Computed values

transition-state theory on rev-vdW-DF2//r²SCAN+rVV10 predicts that the reaction GeH2(g) + Cl* → GeH2Cl* (insertion in a surface bond) at a surface Si atom that is rebonded to a step on Cl-terminated Si(001)-(2×1) with rebonded SB steps (4.73 nm² cell) (remark: not checked against measurements) has a log10 of the rate constant of crossing the barrier in s⁻¹ (from the adsorbed state, 800 °C) of 8.0 and a log10 of the rate constant of crossing the barrier in s⁻¹ (from the adsorbed state, 1000 °C) of 8.8.